crystal; symmetry; system; method; E_vac − EF [eV]
AlRhRuSi (110) surface; F-43m; 4.2 Å film; r2SCAN+D3(BJ); 4.8
In₃Ir (110) surface; Pnma; 13.9 Å film; r2SCAN+SOC; 4.2